Computed values

DFT (r2SCAN) predicts that Cu₂Ga₂Mn₄N (space group P4/mmm) has a logarithmic volume derivative of the magnetic moment of 0.95 and a B of 100 GPa.
DFT (r2SCAN) gives BaCa₂LaPt (space group P4/mmm) an ε′(633 nm) of -2.8 and an imaginary permittivity ε″ at 633 nm of 13.
DFT (r2SCAN) predicts that Rh₅SnTi₂ (space group Pbam) has a V/N of 14.8 Å3/atom.
DFT (r2SCAN) gives CoGa₃Pt₁₂ (space group P4/mmm) a Co-site Vzz of -3.63 ×10²¹ V/m², a Co-site field-gradient asymmetry parameter of 0.00, a Co quadrupolar coupling constant CQ (absolute value) of 36.8 MHz and a max. NQR freq. (Co) of 7.89 MHz.
r2SCAN+rVV10 predicts that Ba₃Se₂Te (space group P-3m1) has a B/G ratio of 1.73, a longitudinal sound velocity vL of 3.63 km/s, a transverse acoustic velocity of 2.08 km/s, an average speed of sound of 2.31 km/s, a Debye temp. of 204 K and a lower limit of lattice thermal conductivity of 0.38 W/(m·K).
r2SCAN+U gives alluaudite-type Fe₃Na₂O₁₂P₃ a dNN(P–O) of 1.53 Å, a dNN(Fe–O) of 1.95 Å and a dNN(Na–O) of 2.32 Å.
r2SCAN+rVV10 gives Cs2Pd3US6 (space group Fmmm) a μ_0M_s of 0.074 T.
DFT (r2SCAN) predicts that LuNaO₈Se₂ (space group C2/m) has an electron effective mass me* along the b direction of 0.46 m₀, an effective mass of electrons at an angle of 8° to the normal of the (100) plane of 0.64 m₀ and an effective mass of electrons at an angle of 8° to the crystallographic c axis of 0.72 m₀.
DFT (r2SCAN) gives Sc2IrSi (space group P21/m) an abs. cross section per particle volume (small sphere in water, 400–700 nm) of 15 μm²/μm³ and an abs. cross section per particle volume (small sphere in water, 700–1350 nm) of 4.9 μm²/μm³.
r2SCAN+U gives Ni3Mn3Te2O16 (space group Cm) an energy above the convex hull of 109 meV atom⁻¹, a mass per unit volume of 5.42 g/cc and a ΔEf with SOC of -1.311 eV atom⁻¹.
DFT (r2SCAN) predicts that Ba₃Mo₄O₁₆Sr (space group P1) has a dNN(Mo–O) of 1.77 Å, a dNN(Sr–O) of 2.62 Å and a dNN(Ba–O) of 2.71 Å.
GW (G0W0@r2SCAN) predicts that Bi₆O₁₂W (space group R-3) has a calculated smallest valence-to-conduction band separation at the same k-point of 3.84 eV, a Z(VBM) of 0.76, a QP weight at the CBM of 0.78, a calculated Eg (with SOC) of 3.08 eV and a calculated lowest direct energy gap with spin–orbit effects of 3.49 eV.
DFT (r2SCAN) gives Zr4Ga2CN (space group P-3m1) an electron occupation of the 2p subshell per carbon atom of 3.3, a mean energy of the filled carbon 2p states measured from the Fermi level of -3.18 eV, an electron occupation of the 2p subshell per nitrogen atom of 4.0 and a mean energy of the filled nitrogen 2p states measured from the Fermi level of -5.32 eV.
DFT (r2SCAN) predicts that La₂Sn₃ (space group P4/mbm) has an ε′(633 nm) of -0.64 and an imaginary permittivity ε″ at 633 nm of 20.
r2SCAN+rVV10 predicts that KLiS₄W (space group P2₁/m) has a dNN(W–S) of 2.18 Å, a dNN(Li–S) of 2.50 Å and a dNN(K–S) of 3.18 Å.
DFT (r2SCAN) gives Li₆N₄W (space group P4₂/nmc) an energy separation between the two highest valence bands of 0.23 eV.